When strontium hafnium niobium selenide (Sr2HfNbSe6) (P4/mmm, tetragonal) is calculated with MN15-L, the average DOS within approximately ±0.2 eV of the Fermi level is 0.276 states/eV per atom.